First-principles data

- Cu₂CdSnTeS₃ in Cm: DFT-PBEsol bulk elastic modulus 67 GPa
- ZnPt₂In in Pmm2: rMS-RPBEl calculated VBM–CBM gap 0.00 eV
- HfWS₂Te₂ in P3m1: HISS+SOC D(E) averaged from about 0.2 eV below to about 0.2 eV above EF 0.192 states/eV per atom
- MgHg₃ZnS₅ in R3m: DFT-PBEsol (remark: without LO-TO splitting) highest optical phonon frequency at Γ 365 cm-1
- Y₂ZnAl in Fm-3m: rSCAN D(E) averaged from about 0.2 eV below to about 0.2 eV above EF 0.560 states/eV per atom, ⟨vF⟩ 4.099 10⁵ m/s
- V₃N in P6₃22, with the lattice vectors of W₃N: revTPSS D(E) averaged from about 0.2 eV below to about 0.2 eV above EF 1.031 states/eV per atom
- YZrPt in P4/nmm: DFT (LDA) mean atomic volume 22.9 Å³/atom
- CH5NO2 in Pc, at 1 GPa: PET-MAD-S 1.6+D3(BJ) (machine-learned potential) mean atomic volume 8.0 Å³/atom
- CsCl-type MnRh: DFT-r2SCAN (remark: not the ground state) net magnetization 0.00 μB/atom
- La₂PdAgGe₂ in P-6m2: r2SCAN+SOC ΔHf -0.86 eV/atom
- Zr₂PtAl₃ in P3m1: SevenNet-0 (machine-learned potential) lowest optical phonon frequency at Γ (imaginary shown as negative) 33.88 cm-1
- Mg₄BiSbN₆ in Cm: DFT-PBEsol electron effective mass 0.17 mₑ
- Li₃AgGe₂O₆ in P2₁: DFT (LDA) (remark: doubtful: it includes the strain energy of another functional's geometry) ΔHf -1.88 eV/atom
- InGaAl₂N₄ in I-4, (001)-plane biaxial strain: +3%: DFT-r2SCAN mean atomic volume 12.1 Å³/atom
- Mg₄ZnSSe₄ in R3m: DFT-r2SCAN ΔHf -1.37 eV/atom
- MgSrAu2Zn2 in P-3m1: vdW-DF-C09 mean atomic volume 20.2 Å³/atom
- MgCdPd₃Si in R3m: optB88-vdW D(E) averaged from about 0.4 eV below to about 0.4 eV above EF 0.279 states/eV per atom
- LiAgPbF₆ in P312: optB88-vdW ΔHf -2.03 eV/atom
- potassium iodate in R3c: DFT-r2SCAN direction-averaged optical dielectric constant 3.291, orientationally averaged refractive index in the long-wavelength limit 1.814, birefringence (ne − no) -0.138 [measured: KIO3 (P1): refractive index 1.8343 (at 589 nm, greatest principal value)]
- CaAg₂S₂ in P-3m1: PET-MAD-S 1.6 (machine-learned potential) shear modulus (VRH average) 21.69 GPa, Young's modulus (Voigt–Reuss–Hill average) 58.20 GPa, elastic constant C11 93.55 GPa, elastic constant C12 50.62 GPa, elastic constant C13 45.31 GPa, elastic constant C33 84.33 GPa
- Ga₄N₃As in P3m1, ε_[1-100] = +3%, uniaxial: r2SCAN+SOC mean atomic volume 14.0 Å³/atom
- Cs₄TlCl₅ in I4, ε_[100] = +1.2%, uniaxial: DFT-PBEsol strain energy 0.367 meV per atom, longitudinal stress in uniaxial tension (+) or compression (−) 0.250 GPa
- MgLu3O in Pm-3m: OFR2 calculated VBM–CBM gap 0.00 eV
- Heusler Co₂MnGa in Fm-3m, (111)-plane biaxial strain: -1%: DFT-r2SCAN mean atomic volume 11.3 Å³/atom